{"formula": "MgTaNbO6", "sg": "P21212", "xc": "r2SCAN", "√⟨u_a²⟩ of Mg at 298 K [Å]": 0.071, "u_rms(Mg) along b at 298 K [Å]": 0.075, "rms displacement of Mg along c at 298 K [Å]": 0.077, "√⟨u_a²⟩ of Ta at 298 K [Å]": 0.055, "u_rms(Ta) along b at 298 K [Å]": 0.058, "rms displacement of Ta along c at 298 K [Å]": 0.058}
{"formula": "Ba2NbWN5", "sg": "Cmc21", "xc": "r2SCAN", "√⟨u_a²⟩ of Ba at 298 K [Å]": 0.075, "u_rms(Ba) along b at 298 K [Å]": 0.097, "rms displacement of Ba along c at 298 K [Å]": 0.098, "√⟨u_a²⟩ of Nb at 298 K [Å]": 0.074, "u_rms(Nb) along b at 298 K [Å]": 0.071, "rms displacement of Nb along c at 298 K [Å]": 0.079}